AlB2-type CrB₂, +2.25% biaxial strain in the (11-20) plane, other dimensions held | HSE | net magnetic moment μ 0.79 Bohr magnetons per atom
tetragonal Sc₈Si₅C in I4̄, No. 82 | r²SCAN+D3(BJ) | formation energy from the elements -0.73 eV per atom
rhombohedral Sc₂In₂N in R3̄m, No. 166 | optPBE-vdW | density of electronic states g(E) within roughly 0.2 eV on either side of the Fermi level 0.601 states/eV per atom
tetragonal LaRuNAs in P4/nmm, No. 129 | HSE | density of electronic states g(E) within roughly 0.2 eV on either side of the Fermi level 0.230 states/eV per atom | G_Hill 85.66 GPa | aggregate Young's modulus Y (VRH) 218.5 GPa | elastic stiffness coefficient c11 252.2 GPa | elastic stiffness coefficient c12 97.68 GPa | elastic stiffness coefficient c13 109.4 GPa
rhombohedral SrTiO₃ in R3̄c, No. 167 | HLE16 | average ε∞ 6.316 | polarization-averaged long-wavelength refractive index 2.513 | signed birefringence (nε − nω) -0.002; vs lab value: SrTiO3 (Pm-3m): refractive index 2.3853 (at 640 nm); SrTiO3 (perovskite, Pm-3m): electronic permittivity 5.2; SrTiO3 (phase not stated): size of the birefringence 0.0024 (single crystal, fully 18O-substituted, approximate low-temperature maximum, under 1.40 kV/cm along [110], rotating analyzer)
cubic HfPdNiAl in F4̄3m, No. 216 | SevenNet-l3i5 (machine-learned potential) | lowest optical phonon frequency at Γ (imaginary shown as negative) 31.83 cm-1
hexagonal PtS₂ in P6₃mc, No. 186 | HSE06+D3(BJ) | computed electronic band gap 1.51 eV; vs lab value: PtS2 (P-3m1): band gap 0.95 eV
tetragonal Ti₂Nb₂C₃ in I4/mmm, No. 139, on the lattice of Ti2W2C3 | r²SCAN | ρph(300 K) in the ab plane 24.12 μΩ·cm | phonon-limited resistivity along the c axis at 300 K 38.59 μΩ·cm | e-ph coupling constant 0.515 | mean free path of electrons at 300 K 4.250 nm
tetragonal Ta₄Pt in I4/m, No. 87 | OFR2 | cell volume per atom 17.2 A^3/atom
monoclinic AgSn₂Br₅ in C2/c, No. 15 | DFT-LDA (remark: doubtful: it includes the strain energy of another functional's geometry) | formation energy from the elements -0.91 eV per atom
monoclinic Sr₃Al₂As₄ in C2/c, No. 15, at 1 GPa | r²SCAN | ε(0) 15.0
trigonal TaMo₂SiC₄ in P3m1, No. 156 | GGA-PBEsol | room-temperature resistivity 43.5 μΩ·cm
tetragonal LiBO₂ in I4̄2d, No. 122 | r²SCAN | maximum phonon frequency at Γ (simulation cell) 969.0 cm-1
FeB-type TiSi, +0.8% biaxial strain in the (100) plane | r²SCAN (remark: without LO-TO splitting) | highest Γ-point phonon frequency 456 cm-1
rhombohedral MoSbF₆ in R3̄, No. 148 | PBEsol0 (remark: doubtful: it relaxed to a cell whose proportions differ from the given one's by over 8%) | cell volume per atom 17.4 A^3/atom
Na4Ni5Pd in Cm | PET-OMat-S (machine-learned potential) | transverse sound velocity vt of the polycrystalline aggregate 2.251 km/s | Debye characteristic temperature from elastic data 286.4 K